DFT results

[SevenNet-l3i5 (machine-learned potential)] Ga₂FeRu₄Mg (P4/mmm, no. 123), neutral Mg_{Ga} defect (8-fold site), relative to the pure elements, supercell of 32 atoms (remark: not the ground state): defect formation enthalpy ΔH_f = 1.22 eV
[r2SCAN] dinickel boride (Pnma, no. 62), neutral Oᵢ defect, 24-atom supercell, Ni-rich conditions: defect formation enthalpy ΔH_f = 0.83 eV
[r2SCAN] ZrTiCN (R3m, no. 160), neutral V_{C} defect, relative to the pure elements, supercell of 28 atoms: defect formation enthalpy ΔH_f = 1.53 eV
[PBEsol] InTl₂ScBr₆ (R3, no. 146), neutral Sc_{Tl} defect (site 2 of 2), relative to the pure elements, supercell of 30 atoms: defect formation enthalpy ΔH_f = -0.09 eV
[HSE06] Al₂Ga₃Y (P-3m1, no. 164), neutral V_{Y} defect, relative to the pure elements, supercell of 36 atoms (remark: doubtful: it includes the strain energy of another functional's geometry): defect formation enthalpy ΔH_f = 3.70 eV
[vdW-DF2] In₇P₆Sb (R3m, no. 160), neutral Pᵢ defect, relative to the pure elements, supercell of 42 atoms (remark: doubtful: it includes the strain energy of another functional's geometry): defect formation enthalpy ΔH_f = 2.57 eV
[r2SCAN] Ba3Pt7Sn2 (C2/m), neutral C interstitial, 36-atom cell, from the pure elements: defect formation enthalpy ΔH_f = 1.51 eV
[LDA] HfTiSSe3, neutral S vacancy in a sheet, 36-atom cell, from the pure elements (remark: doubtful: it includes the strain energy of another functional's geometry): defect formation enthalpy ΔH_f = 2.32 eV
[LDA] IrZrY (P31m, no. 157), neutral Nᵢ defect, relative to the pure elements, supercell of 27 atoms (remark: doubtful: it includes the strain energy of another functional's geometry): defect formation enthalpy ΔH_f = -3.48 eV
[PBEsol] W₅Nb₃ (Im-3m, no. 229), neutral V_{Nb} defect, 32-atom supercell, Nb-rich conditions: defect formation enthalpy ΔH_f = 5.01 eV
[PBEsol] La8SbP3Te4 (R-3m), neutral La vacancy (next to 2 P, 1 Sb and 3 Te), 32-atom cell, from the pure elements: defect formation enthalpy ΔH_f = 3.55 eV
[SOGGA11] Zr3Ti3Ge2P (P-62m), neutral Ge vacancy, 27-atom cell, from the pure elements (remark: doubtful: it includes the strain energy of another functional's geometry): defect formation enthalpy ΔH_f = 4.15 eV
[r2SCAN+D3(BJ)] Sn₃Ta₂SSe₉ (P3m1, no. 156), neutral V_{Ta} defect (site 1 of 2), relative to the pure elements, supercell of 45 atoms: defect formation enthalpy ΔH_f = 3.32 eV
[r2SCAN+SOC] SnPb₂Mg₂S₅ (R3m, no. 160), neutral V_{S} defect (site 5 of 5), relative to the pure elements, supercell of 30 atoms (remark: doubtful: it includes the strain energy of another functional's geometry): defect formation enthalpy ΔH_f = 2.57 eV
[SCAN+rVV10] ZrO2 (C2/m), neutral Zr vacancy (site 1 of 2), 36-atom cell, O-rich (remark: doubtful: it includes the strain energy of another functional's geometry): defect formation enthalpy ΔH_f = 7.34 eV
[PET-OMat-S (machine-learned potential)] Pt₅Co₄Fe (Pmmm, no. 47), neutral Hᵢ defect, relative to the pure elements, supercell of 40 atoms: defect formation enthalpy ΔH_f = 0.32 eV
[r2SCAN+D4] CaAg2 (Imma), neutral Ag vacancy, 24-atom cell, Ag-rich: defect formation enthalpy ΔH_f = 0.74 eV
[PBEsol] PtIr₇ (Fm-3m, no. 225), neutral V_{Ir} defect (next to 10 Ir and 2 Pt), 32-atom supercell, Ir-rich conditions: defect formation enthalpy ΔH_f = 1.52 eV
[PET-OMAD-S (machine-learned potential)] Ga₂PtZr₂ (P4/mbm, no. 127), neutral V_{Pt} defect, relative to the pure elements, supercell of 30 atoms: defect formation enthalpy ΔH_f = 3.25 eV
[HSE06] Au₄GeSb₃ (Pm-3m, no. 221), neutral V_{Au} defect (next to 6 Sb), relative to the pure elements, supercell of 32 atoms (remark: doubtful: it includes the strain energy of another functional's geometry): defect formation enthalpy ΔH_f = 0.37 eV
[rVV10] MgCd2SnO4 (Amm2), neutral Mg interstitial, 32-atom cell, from the pure elements (remark: doubtful: a label or description may not fit the structure that was computed): defect formation enthalpy ΔH_f = -0.64 eV
[SCAN+rVV10] Al₂Ag₃Sr (Cmcm, no. 63), neutral Nᵢ defect, relative to the pure elements, supercell of 24 atoms (remark: doubtful: it includes the strain energy of another functional's geometry): defect formation enthalpy ΔH_f = -0.65 eV
[r2SCAN+rVV10] AgGeTaO₅ (C2/c, no. 15), neutral Hᵢ defect, relative to the pure elements, supercell of 32 atoms: defect formation enthalpy ΔH_f = 1.53 eV
[SevenNet-0 (machine-learned potential)] Sn₃SrBa₄O₁₂ (Im-3m, no. 229), neutral V_{O} defect (next to 1 Sn), relative to the pure elements, supercell of 40 atoms: defect formation enthalpy ΔH_f = -0.31 eV